First-principles data

1. hexagonal-diamond germanium (P6$_{3}$/mmc), $\mathrm{Fe_{Ge}}$, 1/48 substitution: sX-LDA (remark: doubtful) calculated widest gap near the Fermi level 0.652 eV, calculated gap between filled and empty levels 0.351 eV
2. PtCoO$_{2}$ (R$\bar{3}$m), $\mathrm{Zr_{Pt}}$, 1/7 substitution: r²SCAN lattice constant a 2.841 Å, lattice constant c 17.96 Å, mean distance from the doped site to its 2 nearest neighbours 2.066 Å, change in volume per atom 2.325 %
3. Ag$_{4}$CuZn$_{5}$(110) surface (P4/mmm), 8.4 Å thick film: vdW-DF3-opt2 work function 4.70 eV
4. ordered WS$_{0.5}$Te$_{1.5}$ (P$\bar{3}$m1): GGA-PBEsol (remark: doubtful: it includes the strain energy of another functional's geometry) formation energy -0.16 eV/atom
5. Sc3S4 (Cmmm), P substituting for S (4-fold site), 25% P: r²SCAN density of states within about 0.4 eV of the Fermi level 0.195 states/eV per atom
6. Co$_{2}$AuCu$_{3}$Sn$_{6}$ (P312): r²SCAN volume 18.6 Å³/atom
7. ordered Ga$_{0.6}$Al$_{0.4}$P$_{0.8}$Sb$_{0.2}$(11$\bar{2}$0) surface (R3m), 3.9 Å thick film: r²SCAN ionization energy 5.76 eV
8. Tl$_{2}$MnCl$_{2}$Br$_{4}$(101) surface (I4/mmm), 11.4 Å thick film: r²SCAN electron affinity 6.04 eV
9. MgPd$_{6}$Zn$_{5}$(010) surface (Cmmm), 18.4 Å thick film: HSE06 (remark: doubtful: it includes the strain energy of another functional's geometry) surface energy 1.37 J/m2
10. NpSeO$_{5}$ (P2$_{1}$/m), 2D sheet, 2-layer-thick film: r2SCAN+D3(BJ) (remark: doubtful) cleavage energy 0.45 J/m2
11. CaYLuO$_{4}$ (Cmc2$_{1}$): mBEEF (remark: doubtful: it includes the strain energy of another functional's geometry) formation energy -3.63 eV/atom
12. copper germanium sulfide (Imm2), $\mathrm{Rh_{Ge}}$, 1/5 substitution: r2SCAN+D3(BJ) density of states within about 0.4 eV of the Fermi level 0.219 states/eV per atom
13. MgTiCu$_{4}$ (F$\bar{4}$3m): r²SCAN density of states within about 0.4 eV of the Fermi level 0.623 states/eV per atom
14. iridium diboride (Pmmn): r2SCAN+rVV10 calculated band gap 0.00 eV
15. TaMo$_{3}$S$_{7}$Te (P3m1), $\mathrm{V_{S}}^{0}$ (site 1 of 7), 36-atom supercell: HSE06 density of states within about 0.4 eV of the Fermi level 0.076 states/eV per atom
16. V$_{4}$WRu, (110) surface slab, thickness ~8 Å, Rh replacing the outermost Ru atoms: LDA net magnetic moment 0.01 μB/atom
17. VMo2CrN4 (P-6m2): MACE-MPA-0 (machine-learned potential) lowest optical phonon at the zone centre (negative if imaginary) 105.6 cm⁻¹
18. Mg2La3Au3Sn (Amm2), (010) surface, 13.1 Å film: HISS work function 3.04 eV
19. Hf$_{2}$Ti$_{2}$N$_{3}$(001) surface (C2/m), 5.1 Å thick film: HSE06 calculated band gap 0.00 eV
20. In$_{3}$Ga$_{3}$AsP$_{5}$ (Pm): GGA-PBEsol hole mass (harmonic mean over directions) 0.193 m_e, shear modulus (Hill average) 28.67 GPa, Young's modulus (Hill average) 75.16 GPa, highest zone-centre vibration of the computed cell 380.5 cm⁻¹, energy of mixing from InGaP2 and InGaAs2 in the Cmmm structure 1.767 meV/atom, Poisson's ratio (Hill average) 0.311
21. lanthanum dititanate(110) surface (C2/m), 17.3 Å thick film: GGA-PBEsol ionization energy 6.20 eV
22. Ca3Cu7ZnAg (R-3m): MS-PBEl calculated band gap 0.00 eV
23. Y$_{3}$Sc$_{7}$, (100) surface slab, thickness ≈ 8 Å, indexed as {110} in the underlying cubic cell: GGA-PBEsol work function 3.12 eV
24. RuNiAl$_{12}$ (Amm2): GGA-PBEsol density of states within about 0.4 eV of the Fermi level 0.394 states/eV per atom